DFT results

Compound; Space group; System; Theory; Remark; Result
TiNiAl₂ (110) surface; P4/mmm; 6.0 Å film; HSE06 hybrid DFT; -; density of states within about 0.2 eV of the Fermi level 0.662 states/eV per atom
LaFeGe3; I4mm; (100) surface, 8.6 Å film; DFT (PBEsol); -; "density of states within about 0.2 eV of the Fermi level 0.688 states/eV per atom; spin polarisation near the Fermi level -37.99 %; largest spin moment on one atom 1.962 μB"
Sc₄TiN₄ (100) surface; I4/m; 7.0 Å film; r2SCAN meta-GGA; -; density of states within about 0.2 eV of the Fermi level 0.517 states/eV per atom
V₂ZnN (101̄0) surface; P6₃/mmc; 12.4 Å film; HISS; -; density of states within about 0.2 eV of the Fermi level 0.390 states/eV per atom
NbW₈; -; (100) slab, about 10 Å thick, with Mo for the outermost W; HSE06 hybrid DFT; doubtful; density of states within about 0.2 eV of the Fermi level 0.658 states/eV per atom
Ti₈Ta; I4/mmm; -; r2SCAN+D3(BJ)-ATM; -; density of states within about 0.2 eV of the Fermi level 1.471 states/eV per atom
Hf₄ZrC₂N₃ (100) surface; C2/m; 18.6 Å film; HSE12; -; density of states within about 0.2 eV of the Fermi level 0.160 states/eV per atom
Au₈InSn₂ (001) surface; C2/m; 6.4 Å film; r2SCAN meta-GGA; -; density of states within about 0.2 eV of the Fermi level 0.380 states/eV per atom